As measured, Nb2C (phase not stated) has a formation enthalpy of -45.4 kcal/mol (298 K). PET-MAD-S 1.6 (machine-learned potential) predicts that beta-Nb2C [P-31m] has an E_form of -0.6 eV/atom.

DFT-LDA gives InAlP₂ [Cm] (remark: doubtful: it includes the strain energy of another functional's geometry) an E_form of -0.4 eV/atom.

DFT (PBEsol) predicts that ZrCrMo₅P₄ [Amm2] has an E_form of -0.7 eV/atom.

r2SCAN meta-GGA gives Fe4As4Te3Se [P1] an E_form of -0.1 eV/atom.

N12 gives Sn₂Si₅C [Pm] an E_form of 0.3 eV/atom.

DFT (PBEsol) gives TaNb₂Ru₃GeSi₂ [Amm2] an E_form of -0.6 eV/atom.

DFT-LDA gives Ti2CoIrGe2 [Pmc21] (remark: doubtful: it includes the strain energy of another functional's geometry) an E_form of -0.7 eV/atom.

r2SCAN meta-GGA gives Hf2ZrN [Pnna] an E_form of -1.0 eV/atom.

MACE-MPA-0 (machine-learned potential) predicts that Pb2ZnSnSe2Te2 [P-1] has an E_form of -0.4 eV/atom.

rVV10 gives a sheet of monoclinic vanadium(IV) telluride (layer number N = 1) an E_form of -0.1 eV/atom.

MACE-MPA-0 (machine-learned potential) predicts that Sb₃As₅Te₆ [Pm] has an E_form of 0.0 eV/atom.

optPBE-vdW predicts that FeCoNi [Pnma] (remark: doubtful: it includes the strain energy of another functional's geometry) has an E_form of 0.0 eV/atom.

r2SCAN+rVV10 gives Co₂CrS₄ [P-42m] (remark: doubtful) an E_form of -0.6 eV/atom.

HSE06 hybrid DFT gives FrLuSe₂ [R-3m] an E_form of -1.8 eV/atom.

DFT (PBEsol) gives CaTaGe [P4/nmm] an E_form of -0.5 eV/atom.

SCAN+rVV10 gives RhAl₈ [I4/mmm] (remark: doubtful: it includes the strain energy of another functional's geometry) an E_form of -0.3 eV/atom.

HSE06 hybrid DFT gives NiGa₂Al [Cmcm] (remark: doubtful: it includes the strain energy of another functional's geometry) an E_form of -0.3 eV/atom.

r2SCAN+SOC predicts that RaF₂ (radium difluoride) [Fm-3m] has an E_form of -4.1 eV/atom.

MACE-MPA-0 (machine-learned potential) predicts that PdNiIn2Bi [P3m1] has an E_form of -0.2 eV/atom.

HSE06 hybrid DFT gives YAlSi [P-62m] (remark: doubtful: it includes the strain energy of another functional's geometry) an E_form of -0.6 eV/atom.

PET-MAD-S 1.6+D3(BJ) (machine-learned potential) gives In₃PAs₂ [I-4m2] an E_form of -0.4 eV/atom.

r2SCAN+D3(BJ) gives Hf₃TaS₂Te₅Se [Pm] an E_form of -1.1 eV/atom.

DFT (PBEsol) predicts that U3ReO12 [Im-3m] has an E_form of -2.6 eV/atom.

DFT-LDA predicts that SrPb₄Se₅ [Immm] (remark: doubtful: it includes the strain energy of another functional's geometry) has an E_form of -0.9 eV/atom.